First-principles data

The (Be(B) + C(N)) complex in cubic BN [F-43m] (q = -1, C3v) was studied in r²SCAN, where its mean distance from C to 3 B neighbours (for the defect's C) equals 1.541 Å, its mean distance from Be to 3 N neighbours (for the defect's Be) equals 1.622 Å and its net spin moment equals 1 μB.